crystal & space group & theory & remark & result \\
\hline
Br6 Cs1 H1 Ru1 & #2 & HSE06 & - & theoretical least direct gap 1.48 eV \\
La1 Na1 O4 Ti1 & #129 & HSE06 & - & theoretical least direct gap 4.37 eV; theoretical band gap with spin-orbit coupling 4.25 eV \\
Li4NiPtO6 & C2 & HSE06 & - & theoretical least direct gap 2.45 eV; theoretical band gap with spin-orbit coupling 2.11 eV \\
Ag2 B4 O7 & #2 & HSE06 & - & theoretical least direct gap 3.98 eV; theoretical band gap with spin-orbit coupling 3.94 eV \\
Na2 S6 Ti1 V2 & #12 & HSE06 & - & theoretical least direct gap 1.06 eV \\
As2 Ba5 O1 Pt1 & #36 & HSE06 & - & theoretical least direct gap 1.29 eV; theoretical band gap with spin-orbit coupling 1.19 eV; theoretical least direct gap with spin-orbit coupling 1.21 eV \\
Br1 K4 O12 & #204 & HSE06 & - & theoretical least direct gap 1.54 eV \\
C5H9DyN2O8 & C2221, #20 & r²SCAN+rVV10 & 4f levels left out & theoretical least direct gap 5.11 eV \\
Cd1 F8 Hg2 Sr1 & #119 & HSE06 & - & theoretical least direct gap 4.02 eV; theoretical band gap with spin-orbit coupling 3.87 eV; theoretical least direct gap with spin-orbit coupling 3.87 eV \\
barium carbonate (BaCO$_{3}$) & #12 & HSE06 & - & theoretical least direct gap 6.07 eV; theoretical band gap with spin-orbit coupling 6.03 eV \\
Ga2 Ge1 Se1 & #122 & HSE06 & - & theoretical least direct gap 1.20 eV; theoretical band gap with spin-orbit coupling 1.11 eV \\
Ga2 S4 Sb1 & #87 & HSE06 & - & theoretical least direct gap 1.78 eV; theoretical band gap with spin-orbit coupling 1.74 eV \\
Ba1 O6 Rh1 Ru1 & #149 & HSE06 & - & theoretical least direct gap 1.24 eV \\
Ru(HF2)F4 & P-1 & HSE06 & - & theoretical least direct gap 3.19 eV \\
As2 Ba1 Ni2 O8 & #148 & HSE06 & - & theoretical least direct gap 4.89 eV \\
B2 Ba3 S6 & #15 & HSE06 & - & theoretical least direct gap 3.11 eV; theoretical band gap with spin-orbit coupling 3.10 eV \\